Calculated properties

PBEsol predicts that a neutral Zr vacancy (next to 4 Mg and 8 Zr) in MgZr3 (P4/mmm) (36-atom cell, Mg-rich) has an energy of formation of 1.91 eV.
r2SCAN predicts that a neutral vacancy on the As sublattice in Fr2GeAs2 (No. 15) (30 atoms per supercell, pure elements as reference) has an energy of formation of 1.72 eV.
r2SCAN+rVV10 gives a neutral Ni antisite on the Hf site in Hf2PdNi3Al2 (No. 115) (32 atoms per supercell, pure elements as reference) an energy of formation of 1.86 eV.
r2SCAN gives a neutral vacancy on the Cl sublattice (site 1 of 6) in FrBrCl3 (No. 1) (30 atoms per supercell, pure elements as reference) an energy of formation of 1.13 eV.
r2SCAN+D3(BJ)-ATM gives a neutral vacancy on the N sublattice (site 4 of 8) in In6GaAlN8 (No. 8) (32 atoms per supercell, pure elements as reference) (remark: doubtful: it includes the strain energy of another functional's geometry) an energy of formation of 2.53 eV.
PBEsol predicts that a neutral Fe antisite on the Pt site in Fe3Co2PtNi6 (No. 25) (48 atoms per supercell, pure elements as reference) has an energy of formation of 0.55 eV.
r2SCAN gives a neutral Li vacancy in LiTl2TiCl6 (R-3) (40-atom cell, from the pure elements) (remark: doubtful: the run may have ended in a false, metastable or unconverged electronic or spin state) an energy of formation of 1.73 eV.
r2SCAN+D3(BJ) gives a neutral Hf antisite on the Nb site in HfNbTe4 (No. 164) (24 atoms per supercell, pure elements as reference) an energy of formation of -1.33 eV.
HSE06 predicts that a neutral vacancy on the Cu sublattice in Ag5Cu (No. 123) (24-atom supercell, Cu-rich conditions) (remark: doubtful: it includes the strain energy of another functional's geometry) has an energy of formation of 0.50 eV.
SCAN+rVV10 gives a neutral vacancy on the In sublattice (site 2 of 4) in In4AlP4Sb (No. 8) (30 atoms per supercell, pure elements as reference) (remark: doubtful: it includes the strain energy of another functional's geometry) an energy of formation of 4.04 eV.
r2SCAN predicts that neutral C at an interstitial site in Sc3Ru2Au (No. 123) (24 atoms per supercell, pure elements as reference) has an energy of formation of 0.56 eV.
r2SCAN+D3(BJ) gives neutral H at an interstitial site in Y4RuIr2 (No. 166) (28 atoms per supercell, pure elements as reference) an energy of formation of -0.76 eV.
LDA predicts that a neutral vacancy on the Se sublattice (3-fold site) in K2Li2HfSe4 (No. 12) (27 atoms per supercell, pure elements as reference) (remark: doubtful: it includes the strain energy of another functional's geometry) has an energy of formation of 3.94 eV.
PET-OMat-S (machine-learned potential) predicts that a neutral Zr vacancy in MgZrRhIn (F-43m) (32-atom cell, from the pure elements) has an energy of formation of -0.23 eV.
PBEsol gives neutral interstitial K in K2Hg2AsSb (No. 156) (24 atoms per supercell, pure elements as reference) an energy of formation of 0.51 eV.
r2SCAN+D3(BJ)-ATM+SOC predicts that a neutral Se vacancy in Sn2SSe2Te (C2/m) (24-atom cell, from the pure elements) (remark: doubtful: it includes the strain energy of another functional's geometry) has an energy of formation of 1.35 eV.
r2SCAN+rVV10 gives a neutral vacancy on the Ni sublattice (site 2 of 3) in FePt3Ni2 (No. 65) (36 atoms per supercell, pure elements as reference) (remark: doubtful: it includes the strain energy of another functional's geometry) an energy of formation of 1.43 eV.
r2SCAN+D3(BJ)-ATM gives a neutral Zr antisite on the Sr site in Sr2ZrSnO6 (No. 12) (30 atoms per supercell, pure elements as reference) (remark: doubtful: it includes the strain energy of another functional's geometry) an energy of formation of 2.48 eV.
vdW-DF2 predicts that a neutral vacancy on the Ga sublattice (next to 2 S and 2 Se) in GaSeS (No. 1) (36 atoms per supercell, pure elements as reference) (remark: doubtful: it includes the strain energy of another functional's geometry) has an energy of formation of 1.46 eV.
LDA gives a neutral Al antisite on the Mg site in Mg3Y3Zn2Al (No. 157) (27 atoms per supercell, pure elements as reference) (remark: doubtful: it includes the strain energy of another functional's geometry) an energy of formation of -0.39 eV.
HSE06 gives a neutral Li interstitial in Fr2KAgF6 (Fm-3m) (30-atom cell, from the pure elements) (remark: doubtful: it includes the strain energy of another functional's geometry) an energy of formation of -6.10 eV.
LDA gives a neutral O vacancy (next to 4 Mg) in Mg3Sn2ZnO6 (Pm) (24-atom cell, from the pure elements) (remark: doubtful: it includes the strain energy of another functional's geometry) an energy of formation of 6.09 eV.
HSE06 predicts that a neutral Pd antisite on the Ir site in IrPt4Pd3 (No. 12) (32 atoms per supercell, pure elements as reference) (remark: doubtful: it includes the strain energy of another functional's geometry) has an energy of formation of -0.42 eV.
MS0 predicts that a neutral V-on-Rh antisite in Hf2V3Rh (R-3m) (24-atom cell, from the pure elements) (remark: doubtful: it includes the strain energy of another functional's geometry) has an energy of formation of 2.10 eV.
LDA gives a neutral vacancy on the Te sublattice (site 1 of 3) in Mg2Cd2SeTe3 (No. 5) (32 atoms per supercell, pure elements as reference) (remark: doubtful: it includes the strain energy of another functional's geometry) an energy of formation of 3.07 eV.
MACE-MPA-0+D3(BJ) (machine-learned potential) predicts that a neutral Cd antisite on the Mg site in MgCdZn2O4 (No. 160) (32 atoms per supercell, pure elements as reference) has an energy of formation of 3.48 eV.
PBEsol gives a neutral vacancy on the Rb sublattice (site 2 of 2) in Rb2LaBiSe4 (No. 10) (32 atoms per supercell, pure elements as reference) an energy of formation of 3.35 eV.
HSE06 predicts that a neutral Ge antisite on the Al site in Y2FeAl4Ge2 (No. 139) (36 atoms per supercell, pure elements as reference) (remark: doubtful: it includes the strain energy of another functional's geometry) has an energy of formation of 0.20 eV.
HSE06 gives a neutral In-on-Sb antisite in In2B2As3Sb (Cm) (48-atom cell, from the pure elements) (remark: doubtful: it includes the strain energy of another functional's geometry) an energy of formation of -0.43 eV.
MACE-MPA-0+D3(BJ) (machine-learned potential) gives a neutral vacancy on the O sublattice (next to 3 Al and 1 Mg) in Mg2GaAl3O8 (No. 160) (56 atoms per supercell, pure elements as reference) an energy of formation of 7.38 eV.
PET-OMat-S (machine-learned potential) gives a neutral Sr vacancy in SrIrIn6 (Pmma) (32-atom cell, from the pure elements) an energy of formation of 1.87 eV.
MACE-MPA-0 (machine-learned potential) gives a neutral vacancy on the H sublattice (site 2 of 2) in CsH4AlO2F4 (No. 15) (24 atoms per supercell, pure elements as reference) an energy of formation of 2.65 eV.